DFT (r2SCAN) gives an O atom (neighbours In at 2.11 Å (which has 5 O), In at 2.14 Å (6 O), In at 2.18 Å (5 O); 3.76 Å from the defect) at an O vacancy with one H 2.5 Å away (charge -1; as H on metal; the missing O was bonded to 3 In; the metals nearest to the vacant site are In at 1.7 Å, In at 2.0 Å, In at 2.5 Å, In at 3.3 Å and In at 4.0 Å) in a-In$_2$O$_3$ (remark: such values missed their lab check; a learned potential made the glass; it may ionize in a larger cell; metals trap two of the electrons, and in HSE06 such forms are almost never as stable as charge +1) a quadrupole coupling C_Q of ¹⁷O of 4.85 MHz and a field-gradient asymmetry η of 0.53.

DFT (PBEsol) gives a kink in a ledge lying along [1-11] on the (110) surface plane of W in Im-3m (unreconstructed, from the vicinal (11 7 -2) surface with kinks 7.3 Å apart and terraces 8.7 Å wide) a lowering of the kink energy by relaxation of 31 meV and a number of missing neighbours per kink (within 3.28 Å, beyond the straight step's) of 0.67.

transition-state theory on r2SCAN+rVV10 gives one HCl molecule in amorphous GeSe2 (at one cell's bottleneck, centred 1.99 Å from the nearest atom of the undisturbed glass, closest contact H to Se 2.02 Å) (remark: not checked against measurements; a learned potential made the glass; may hold only below about 10^4 Pa; a lower path may be missing; uncertain by an order of magnitude or more; a real film may be far more permeable) a log10 of the permeability in mol/(m s Pa) (that cell's, dilute gas, 25 °C) of -24.2.

ωB97X-D3(BJ) predicts that the transition structure for formation of GaF$_2$I and SiH$_2$FI via gas-phase ligand exchange of GaF$_3$ with SiH$_2$I$_2$ (singlet path) has a Ga-F distance (breaking bond) of 1.94 Å, a Ga-F Mayer bond order (breaking bond) of 0.46, a Si-I distance (breaking bond) of 2.76 Å, a Si-I Mayer bond order (breaking bond) of 0.64, a Ga-I distance (forming bond) of 2.51 Å and a Ga-I Mayer bond order (forming bond) of 0.78.

rev-vdW-DF2//r2SCAN+rVV10 gives the reaction Co(hfac)2* → Co(hfac)2(g) at the added Co atom (originally bonded to 4 Cl) on CoCl$_2$ (10-14) with one CoCl$_2$ unit added (1.49 nm² cell) (remark: not checked against measurements; another spin state is close in energy) a desorption energy of the etch product of 0.93 eV.

DFT (r2SCAN) gives substitutional Na on the Zn site paired with substitutional F on the O site in ZnO (charge 0, Cs symmetry, local vibrational mode: the highest of 2, shared by the defect's F and Na, in a phonon gap) a share of the mode's kinetic energy (on the defect's F) of 0.55, a share of the mode's kinetic energy (on the defect's Na) of 0.36 and an angle of the motion from the c axis (for the defect's F) of 78 degrees.

ωB97M-V//PBE0-D3(BJ) predicts that the gas-phase reaction Ni(PF3)3 → Ni(PF3)2 + PF3 (remark: this method missed its lab check) has a Gibbs energy of reaction at 500 K and 1 bar of 53 kJ/mol and a Gibbs energy of reaction at 700 K and 1 bar of 17 kJ/mol.

ωB97M-V//r2SCAN+rVV10 predicts that RuCp2 adsorbed on AlN(0001), with OH on three in four of the top Al atoms and H2O on the rest (coverage 1.00 per nm², intact) (remark: not checked against measurements; the slab has an unscreened polarization field; the surface is metastable, as it has a lower form; a bond of the surface opens) has an adsorption energy (negative if bound) of -0.63 eV.

r2SCAN+rVV10 gives the etch step *TiCl + HF(g) → *TiCl-F + H (on 1 O) (HF splitting its H-F bond) on rutile TiO$_2$(110) after chlorination to a terminal Cl density of 2.6/nm² and a bridging Cl density of 2.6/nm² (1.15 nm² cell) (remark: includes the strain of a crowded layer; other bonds change too; sensitive to the slab's thickness; the product isn't quite the equation's) a zero-point correction to the reaction energy (from the separated reactants to the product) of 0.09 eV.

DFT (r2SCAN) predicts that Zr migration by the vacancy mechanism in RuTi in Pm-3m (on Ti's site, paired with a vacancy of Ti) has a Bader charge of Zr (in the lowest state) of 1.52 e, a magnetic moment of Zr (in the lowest state) of 0 μB, a relaxation volume (in the lowest state) of -0.2 Å³, a shortest Zr-Ru distance (in the lowest state) of 2.66 Å and a shortest Zr-Ti distance (in the lowest state) of 3.10 Å.

RPBE//r2SCAN+rVV10 predicts that the reaction H(surface) + 1/2 F2(g) → F(surface) + 1/2 H2(g) on diamond(100)-(2×1), with one H on each dimer atom, after replacing 7.9 H per nm² by F (1.01 nm² cell) (remark: r2SCAN+rVV10 missed its lab check on metals) has a mean reaction energy (from zero up to this coverage) of -1.78 eV.

DFT (r2SCAN) predicts that S on P's site next to Zn on Ga's site in zinc-blende GaP in F-43m (charge 0, atom: S with 3 Ga at 2.40 to 2.41 Å and 1 Zn at 2.49 Å, part of the defect) has a Bader charge of S (ground state) of -0.88 e.

DFT (r2SCAN) gives an O atom (bonded to 2 Ga and 1 Zn; 3.43 Å from the defect) at an O vacancy holding two H (charge +2; as one H on metal and a hydroxyl; the missing O was bonded to 2 Ga and 1 Zn; nearest metals Zn at 1.7 Å, Ga at 1.8 Å, Ga at 3.1 Å, Ga at 3.3 Å and Ga at 3.3 Å) in amorphous Ga-Zn oxide (Ga:Zn = 2:1) (remark: such values missed their lab check; a learned potential made the glass; includes a lasting rearrangement of the glass) a quadrupole coupling C_Q of ¹⁷O of 4.89 MHz and a field-gradient asymmetry η of 0.76.

HISS predicts that an O vacancy with Mg in place of Hf beside it near the interface of monoclinic HfO2(001) on amorphous SiO2 (0.2 Å into the monoclinic HfO2 from interface 1) (remark: one site in one model; a metastable level in HSE06; the defect moves or rebonds away from this site; a nearby site is lower; a lower state of another sort isn't counted; involves a charge at which the stack's own anions bond to each other; the same calculation in HSE06 missed its lab check) has a transition level above valence band of monoclinic HfO2 (+2/+1) of 3.58 eV.

DFT (r2SCAN) gives Li at an interstitial site paired with substitutional Sn on the Hf site in monoclinic HfO$_2$ (net spin 1 μB at charge 0 and 0 μB at charge -1, in a metastable form at charge 0) (remark: one charge is never the lowest (negative U); such energies were too low in their lab check) a vertical emission energy if radiative (electron capture at charge 0) of 0.26 eV and a vertical photoionization energy (electron release from charge -1) of 2.37 eV.

LAK on r2SCAN geometries gives an O atom (bonded to 1 In, 1 Ga and 1 Zn; 2.74 Å from the defect) at two interstitial H from a split H2 (charge 0; as one H on metal and a hydroxyl; the metals nearest to either H are Zn at 1.7 Å, In at 2.1 Å, Zn at 2.5 Å, Zn at 2.5 Å and In at 2.7 Å) in amorphous phase of InGaZnO$_4$ (270 K/ps quench) (remark: such values missed their lab check; a learned potential made the glass) a quadrupole coupling C_Q of ¹⁷O of 5.31 MHz.

DFT (r2SCAN) gives the 11 O atoms (those within 4 Å of the defect) at interstitial H (charge -1; as H on metal; nearest metals In at 1.8 Å, Ga at 2.2 Å, Zn at 2.6 Å, Zn at 2.7 Å and Ga at 2.9 Å) in amorphous In-Ga-Zn oxide (In:Ga:Zn = 5:1:6) (remark: not checked against measurements; a learned potential made the glass; usually not the lowest form at this charge; without the cell's charged background, about 0.2 eV higher per unit of positive charge) a mean initial-state O 1s binding-energy shift (relative to the same atoms without the defect) of -0.09 eV.

r2SCAN+rVV10 gives a single Si adatom on α-quartz SiO2(0001) with 9.7 geminal silanols per nm² (remark: this method missed its lab check on barriers; the adatom is only metastable, as it can react with the surface) a hopping diffusion barrier in the easiest direction of 0.596 eV.

RPBE on r2SCAN geometries gives Ti diffusing by the vacancy mechanism in Mo$_3$Al in Pm-3n (on Mo's site, paired with a vacancy of Mo, rich limits set by the pure elements or spontaneous vacancies, ignoring other compounds) (remark: the same calculation in r2SCAN missed its lab check; an upper bound; diffusion in real samples may be far faster) an activation energy of diffusion with equilibrium vacancies (Mo-rich) of 6.24 eV and an activation energy of diffusion with equilibrium vacancies (Al-rich) of 5.93 eV.

ωB97M-V/SMD//B3LYP-D4 with no outer waters predicts that the aqueous conversion of [Pd(C2HO4)(H2O)3]⁺ (square planar, singlet, ligand bound by 1 carboxyl O, protonated at carboxyl O) to [Pd(C2HO4)(H2O)2]⁺ (square planar, singlet, ligand bound by 2 carboxyl O, protonated at carboxyl O) (balanced by liquid water; ligand, in any protonation state: oxalate) (remark: not checked against measurements) has a standard Gibbs energy change at 25 °C of 5.0 kJ/mol.

binary-encounter-Bethe (BEB) theory on G0W0 levels//ωB97X-D3(BJ) predicts that gaseous MoMe6 (name: hexamethylmolybdenum) (remark: not checked against measurements) has an electron-impact ionization rate coefficient (Maxwellian electrons, kT = 2 eV) of 9.2e-16 m³/s, an electron-impact ionization rate coefficient (Maxwellian electrons, kT = 3 eV) of 6.9e-15 m³/s, an electron-impact ionization rate coefficient (Maxwellian electrons, kT = 5 eV) of 4.2e-14 m³/s and an electron-impact ionization rate coefficient (Maxwellian electrons, kT = 10 eV) of 2.1e-13 m³/s.

DFT (r2SCAN) predicts that an excess hydrogen atom in a-Ru$_{80}$P$_{20}$ (in one cell, at the highest saddle of the easiest endless path, with nearby atoms Ru 1.69, Ru 1.71, Ru 1.75 Å away) (remark: a learned potential made the glass) has an imaginary vibrational frequency of H in the fixed host (lowest of three modes) of 661 cm⁻¹, a vibrational frequency of H in the fixed host (middle of three modes) of 1312 cm⁻¹ and a vibrational frequency of H in the fixed host (highest of three modes) of 1862 cm⁻¹.

r2SCAN+rVV10 predicts that the reaction Y(hfac)3* → Y(hfac)3(g) at the added Y atom (originally bonded to 6 F) on YF3(010) with one added YF3 unit (1.66 nm² cell) (remark: not checked against measurements) has a desorption energy of the etch product of 2.78 eV.

DFT (r2SCAN) gives a F monovacancy paired with substitutional Na on the Ca site in CaF$_2$ in Fm-3m (charge 0, atom: Na with 7 F at 2.28 to 2.40 Å, part of the defect) a Bader charge of Na (ground state) of 0.90 e.

optB88-vdW//rev-vdW-DF2 predicts that Si$_3$H$_8$* → SiH$_3$SiH$_2$* + SiH$_3$* on the (100) face of CoSi, Co/Si-terminated, with 8.5 Cl nm⁻² preadsorbed (1.17 nm² cell) (remark: the same calculation in rev-vdW-DF2 missed its lab check on clean surfaces' barriers; the surface itself rearranges; the layer rearranges into a higher form than its reference, and a lower one may exist; no saddle, and the path may rise further) has an energy of the proposed path's top above the separately adsorbed products of 1.10 eV.

r2SCAN+rVV10//rev-vdW-DF2 gives the splitting of surface-bound CH$_3$OH into surface-bound CH$_3$O and H on the iridium (211) surface already carrying 1.6 cyclopentadienyl ligands per square nanometer (1.82 nm² cell) (remark: the same calculation in rev-vdW-DF2 missed its lab check on clean surfaces' barriers) an activation barrier from the adsorbed reactant of 0.57 eV and a reverse activation barrier from the separately adsorbed products of 1.43 eV.

harmonic transition-state theory on r2SCAN+rVV10//rev-vdW-DF2 gives the reaction Zr(CH3O)(MeCp)* → Zr(CH3O)* + (MeCp)* on Al-terminated D023-ZrAl3(110) (remark: the same calculation in rev-vdW-DF2 missed its lab check on barriers; DFT didn't follow the whole path; the saddle is mainly another motion than the bond's breaking) a log10 of the forward rate constant in s⁻¹ (200 °C) of -7.7, a log10 of the forward rate constant in s⁻¹ (300 °C) of -3.8, a log10 of the forward rate constant in s⁻¹ (400 °C) of -1.1 and a log10 of the backward rate constant in s⁻¹ (300 °C, per site at unit coverages) of 7.4.

DFT (r2SCAN) predicts that Mg on Zr's site next to Sc on Zr's site in monoclinic ZrO2 in P21/c (in its lowest form at each charge) (remark: the pair may not be bound; not checked against measurements) has a relaxation volume (charge -3, Fermi level at the valence band top) of 3.6 Å³, a relaxation volume (charge -3, Fermi level at the conduction band bottom) of 3.2 Å³, a slope of the formation energy with tensile biaxial strain in the (001) plane (charge -3, Fermi level at the valence band top) of -83 meV/% and a slope of the formation energy with tensile strain under uniaxial stress along [100] (charge -3, Fermi level at the valence band top) of -125 meV/%.

DFT (r2SCAN) predicts that an O atom (bonded to 2 In and 1 Ga; 3.73 Å from the defect) at interstitial H (charge +1; as a hydroxyl; nearest metals In at 2.6 Å, In at 2.6 Å, Zn at 2.7 Å, In at 2.8 Å and In at 3.3 Å) in amorphous In-Ga-Zn oxide (In:Ga:Zn = 10:1:1) (remark: such values missed their lab check; a learned potential made the glass) has a quadrupole coupling C_Q of ¹⁷O of 4.11 MHz and a field-gradient asymmetry η of 0.71.

r2SCAN on HSE06 geometries gives Al on Ga's site next to Be on Ga's site in beta-Ga2O3 in C2/m (charge 0, spin 1/2, on the Ga site with 4 O at a mean 1.84 Å and the Ga site with 6 O at a mean 2.00 Å, about C1 symmetry, nucleus: O with 1 Be at 2.01 Å and 2 Ga at 2.08 Å, with the most spin) a quadrupole coupling eQVzz/h of ¹⁷O of -12.8 MHz and a net spin on the atom (in its Voronoi cell) of 0.847 electrons.

HSE06 on r2SCAN geometries gives a primary knock-on arsenic atom in InGaAs$_2$ (CuAu-ordered zinc blende structure, bonded to 2 Ga and 2 In, 144-atom cell at 0 K, kicked along [-1 0.89 0.53], 12° from pointing at a bonded neighbour, on a line that passes 0.5 Å from the Ga atom 2.4 Å ahead, one trajectory after a recoil of 10.9 eV) (remark: not checked against measurements) an energy stored in the relaxed damage of 4.89 eV.

r2SCAN with a full core hole gives an O atom (neighbours Ga at 1.94 Å (which has 5 O), Zn at 1.94 Å (4 O), In at 2.03 Å (5 O)) in amorphous phase of In-Ga-Zn-O with 3:2:1 cation stoichiometry (defect-free, quenched sample 3, 1 eV broadening, energy scale calibrated to ZnO's measured peak) (remark: such values missed their lab check; a learned potential made the glass) an onset of the O K-edge absorption (where the cross-section reaches 0.25 Mb) of 531.51 eV, a centroid of the O K-edge absorption (over 528 to 548 eV) of 538.80 eV, a peak energy of the O K-edge absorption (1st of 3 peaks) of 534.3 eV, a peak energy of the O K-edge absorption (2nd of 3 peaks) of 536.8 eV and a peak energy of the O K-edge absorption (3rd of 3 peaks) of 538.3 eV.